DFT-r2SCAN predicts that an In atom (neighbours O at 2.11, 2.16, 2.21 and 2.23 Å; nearest metal Zn at 2.86 Å; 3.44 Å from the defect) with the most spin in its sphere at an O vacancy holding one H (charge 0; as H on metal; the missing O was bonded to 1 In and 2 Ga; nearest metals Ga at 1.7 Å, Ga at 1.7 Å, Zn at 2.9 Å, In at 3.4 Å and Zn at 3.5 Å) in amorphous InGaZnO₄ cooled from the melt at 270 K/ps (remark: a learned potential made the glass; this form is never the stable one in HSE06) has a s-like net spin within the atom's PAW radius of 0.119 electrons, a p-projected spin density integrated over the atomic PAW sphere of 0.070 electrons and a net spin of d character in the atom's projector augmented-wave sphere of 0.009 electrons.